Sr₂YAuO₆ in Fm-3m | optPBE-vdW | formation energy: -2.3 eV per atom
SrAu3Zn2 in P6/mmm | r2SCAN | density: 11.14 g/cm³ | mean distance to the nearest neighbour: 2.771 Å | lattice constant a: 5.825 Å | lattice constant c: 4.103 Å | mean distance from the Au site to its 8 nearest neighbours: 2.783 Å
Ba2Sc2P2C in I4/mmm | PBEsol | calculated band gap: 0.0 eV
HfZnIn in P6₃/mmc | HISS | calculated band gap: 0.0 eV